First-principles data

Task: estimate the r2SCAN result for orthorhombic Al1 Ni1 Pd6 (#65).
Answer: volume 14 Å³/atom

Task: estimate the r2SCAN result for dhcp Co (#194).
Answer: formation energy 0.0 eV/atom
Experimentally, Co (β, fcc, Fm-3m) has a formation enthalpy of 0.11 kcal/mol (298 K, relative to hexagonal α-Co).

Q: What does r2SCAN give for tetragonal Ni5 Pd1 Pt4 (#123) (remark: metallic, and in good metals electrons carry most of the heat)?
A: The bulk over shear modulus is 2.35, the longitudinal sound speed is 4.82 km/s, the transverse sound speed is 2.51 km/s, the mean sound speed is 2.81 km/s, the Debye temperature is 355 K and the minimum lattice thermal conductivity is 0.99 W/(m K).

Task: estimate the r2SCAN result for Ag3Al4 (Imm2).
Answer: nearest neighbours (Ag–Al) 2.73 Å and nearest neighbours (Al–Al) 2.79 Å

Q: What does r2SCAN give for tetragonal Al4 Cu3 Ga1 La2 (#115)?
A: The volume is 19 Å³/atom.

Q: What does r2SCAN+rVV10 give for orthorhombic Br2 Cl2 Cs2 Cu1 (#64)?
A: The magnetisation is 0.051 T.

Task: estimate the r2SCAN result for tetragonal Hf1 Ta1 Ti2 (#123).
Answer: permittivity at 633 nm (ε1) -3.5 and permittivity at 633 nm (ε2) 12

Q: What does r2SCAN+rVV10 give for rhombohedral Bi3 In1 S6 (#160)?
A: The energy above hull is 42 meV/atom, the cohesive energy is 3.37 eV/atom, the density is 6.16 g/cm³ and the formation energy with spin-orbit coupling is -0.401 eV/atom.

Task: estimate the r2SCAN result for LaRh2Zn9 (I41/amd).
Answer: electrons per atom (filled shells, La 5d) 3.0, band centre from the Fermi level (filled shells, La 5d) -2.35 eV, electrons per atom (filled shells, La 4f) 0.2, band centre from the Fermi level (filled shells, La 4f) -1.55 eV, electrons per atom (filled shells, Rh 4d) 8.8 and band centre from the Fermi level (filled shells, Rh 4d) -2.40 eV

Task: estimate the r2SCAN shifted to the HSE06 gap result for orthorhombic Al1 Fr1 H2 (#63).
Answer: refractive index at 589 nm (along a) 2.10, refractive index at 589 nm (along b) 2.13 and refractive index at 589 nm (along c) 2.68

Task: estimate the r2SCAN result for orthorhombic Ge4 La3 Pd2 Zn2 (#71).
Answer: wavelength (dip in reflectance) 670 nm and reflectance (dip in reflectance) 45 %

Task: estimate the r2SCAN result for monoclinic Ca2 O6 Pt1 Pu1 (#12).
Answer: nearest neighbours (Pu–O) 1.90 Å, nearest neighbours (Pt–O) 2.00 Å and nearest neighbours (Ca–O) 2.27 Å